LAK on r2SCAN geometries predicts that an O atom (bonded to 1 Ga and 3 Zn; 3.50 Å from the defect) at interstitial H (charge -1; as a hydroxyl; nearest metals Zn at 2.3 Å, Zn at 2.5 Å, Zn at 2.6 Å, Zn at 2.6 Å and Ga at 2.8 Å) in non-crystalline Ga-Zn oxide of metal composition Ga:Zn = 1:1 (remark: such values missed their lab check; a learned potential made the glass; metals trap two of the electrons) has a ¹⁷O C_Q of 1.04 MHz.

r2SCAN meta-GGA predicts that a Si vacancy with added 4 H near the interface of SiO2 on 4H-SiC(11-20) (distance 2.3 Å from interface 1 into 4H-SiC) (remark: one site in one model; this method missed its lab check) has a r(C-H) at charge 0 of 1.078 Å, a harmonic C-H bond-stretching frequency, q = 0 of 3222 cm⁻¹, a C-H stretching-mode wavenumber including anharmonicity, charge state 0 of 3111 cm⁻¹, a harmonic C–D stretching frequency, charge state 0 of 2365 cm⁻¹ and an anharmonically corrected C-D stretch wavenumber for charge state 0 of 2305 cm⁻¹.

DFT (PBEsol) predicts that a lone W adatom on two epitaxial Pd monolayers strained to the in-plane lattice of the underlying Mo(110) (remark: the same calculation in r2SCAN+rVV10 missed its lab check on metal adatoms; the adatom is metastable, as it's lower once it enters or rearranges the surface; the adatom is partly embedded, or the surface buckles under it; the added element's arrangement is assumed) has a ΔE<sub>ads</sub> from the free atom (negative = exothermic) of -6.868 eV.

rev-vdW-DF2 gives an ordered monolayer of the amine C10H6F17N (R-NH2 → RNH2*, R = 1H,1H,2H,2H-perfluorodecyl) on bare WC(0001), ending in W (surface density 3.42 molecules per nm², 1 in each cell) (remark: this kind of calculation missed its lab check; such tilts were far too large) a chain tilt angle from the surface normal of 32 degrees.

r2SCAN molecular dynamics gives one impact of a neutral 25 eV H atom on clean TiN(100) surface (perpendicular impact aimed 1.08 Å off the topmost N and 1.12 Å off Ti 0.2 Å under the top, slab held at 0 K, depths counted downward from the highest host atom, negative above it) (remark: the total energy wasn't well conserved; one trajectory, not a mean; leaves out the loss to the electrons, which may be larger) a net potential-energy increase ΔE<sub>p</sub> after 68.5 fs of 7.57 eV.

r2SCAN meta-GGA predicts that a free-standing 0.59 nm diameter [0001] nanowire of Al3 Ni2 (P-3m1) (modeled as a periodic Al<sub>6</sub>Ni<sub>4</sub> cell of 10 atoms) has an electronic DOS per atom at the Fermi energy (smearing applied, Fermi energy in the bandgap) of 0.333 states/(eV atom).

r2SCAN meta-GGA gives heavily Ti-doped 4H-SiC (P6_3mc) with 6.25% substitution on the C sublattice (3.0×10²¹ cm⁻³) (charge-neutral periodic doping, quasicubic site bonded to 4 silicon atoms, cell fixed to the undoped r2SCAN lattice, dopant site symmetry m, no spin-orbit interaction) (remark: not checked against measurements) a calculated undoped band-gap energy E<sub>g0</sub> of 2.605 eV.

r2SCAN+rVV10 gives a C atom (bonded to 3 C and Ru, and to W of the surface) of intact adsorbed (2,4-dimethylpentadienyl)(ethylcyclopentadienyl)ruthenium on bare (110)-oriented tungsten surface (0.88 nm⁻² coverage) (remark: partly dissociated, with a bond stretched by over 18%) a smallest bonded C–C distance of 1.44 Å, a largest bonded C–C distance of 1.52 Å, a C–Ru bond length of 2.34 Å, a C(adsorbate)-W(surface) bond distance of 2.56 Å and a vertical position with respect to the top non-H surface atom prior to adsorption of 2.6 Å.

rev-vdW-DF2 with HSE06 band edges predicts that interstitial C (C<sub>i</sub>) in Mg1 O2 Zn1 (Pmc2<sub>1</sub>) (ordered structure, atoms exchanged with the bulk elements) (remark: a lower state may be missing; not checked against measurements) has a ΔH<sub>f</sub> (E<sub>F</sub> = E<sub>VBM</sub> + E<sub>g</sub>/2) of 3.36 eV and an equilibrium charge state for a mid-gap Fermi level of 2 e.

DFT (PBEsol) gives a supported Mg_3 cluster on a single layer of MoTe<sub>2</sub> (adsorbed without reacting with the surface) (remark: the same calculation in r2SCAN+rVV10 missed its lab check; the program warned about an electronic state) a relative energy of the upright or heaped isomer with respect to the flat-lying isomer of 1.16 eV.

DD-PBE0 on HSE06 geometries predicts that Al on Zr's site next to Ta on Zr's site in monoclinic ZrO2 (P21/c) (charge +1, spin 1/2, about C1 symmetry, nucleus: O with 3 Zr at 2.04 to 2.19 Å, 2.78 Å from the atom with the most spin) (remark: a lower, rearranged state exists) has an isotropic hyperfine parameter a for ¹⁷O of -7.78 MHz, an A<sub>dip</sub>(¹⁷O) (A∥ = A<sub>iso</sub> + 2A_dip) of -7.36 MHz, a quadrupolar coupling constant χ of oxygen-17 of 1.13 MHz and a local spin population from Voronoi analysis of 0.041 electrons.

r2SCAN meta-GGA gives a Si dangling bond (backed by three O) near the interface of SiO2 on Si0.75Ge0.25(001) strained to Si (3.6 Å into the amorphous SiO2 from interface 2, total charge 0, reaction: Si• + H2S → Si-SH + H) (remark: one path at one site in one model; only H's modes are counted, with one too many at the saddle; not checked against measurements) a zero-point energy of the transition state minus that of the reactant state, with hydrogen of -0.148 eV, a ZPE correction to the forward barrier (D) of -0.105 eV, a ZPVE correction to the reverse reaction barrier with H of 0.031 eV, a zero-point energy correction to the reverse barrier for deuterium of 0.022 eV, a ΔE<sub>ZPE</sub> (reaction, H) of -0.179 eV and a ΔZPE of reaction for D of -0.127 eV.

a collision-limit estimate on ωB97M-V//PBE0-D3(BJ) gives the gas-phase reaction Mg(OAc)2 → Mg(OAc) + OAc (remark: not checked against measurements) a log10 of an upper bound on the high-pressure rate constant in s⁻¹ at 200 °C of -41.4, a log10 of an upper bound on the high-pressure rate constant in s⁻¹ at 300 °C of -30.7 and a log10 of an upper bound on the high-pressure rate constant in s⁻¹ at 400 °C of -23.2.

TASK gives an O vacancy with added 2 H near the interface of amorphous La2O3 on amorphous SiO2 (6.0 Å into the amorphous SiO2 from interface 1) (remark: one site in one model; one charge is only metastable; the passivant doesn't stay bonded at the defect; includes a wider rearrangement of the stack; an unsure charge correction; the same calculation in HSE06 missed its lab check) a (+4/0) charge transition level above the VBM of amorphous La<sub>2</sub>O<sub>3</sub> of -0.11 eV.

HSE06 hybrid DFT predicts that a vacancy on the O sublattice paired with N replacing O (V<sub>O</sub>–N<sub>O</sub>) in zircon (ZrSiO<sub>4</sub>) (charge +2, spin 1/2, about Cs symmetry, nucleus: N with 1 Si at 1.77 Å and 2 Zr at 2.23 to 2.28 Å, part of the defect and with the most spin) has a ¹⁴N Fermi contact hyperfine constant of 25.6 MHz, a dipolar hyperfine coupling T of ¹⁴N (A∥ = A<sub>iso</sub> + 2T) of 39.3 MHz, an e²Qq/h (¹⁴N) of 5.28 MHz, a nuclear quadrupole coupling asymmetry η of 0.37, a local spin population from Voronoi analysis of 0.874 electrons and a spin-up minus spin-down s occupation in the atom's PAW sphere of 0.020 electrons.

r2SCAN on HSE06 geometries gives Nb on Hf's site next to Y on Hf's site in monoclinic HfO2 (P21/c) (charge -1, spin 1/2, about C1 symmetry, nucleus: O with 1 Nb at 2.02 Å and 2 Hf at 2.07 to 2.12 Å, 2.02 Å from the atom with the most spin) (remark: the sign means little, as η is near 1) a quadrupolar coupling constant χ of oxygen-17 of -1.44 MHz.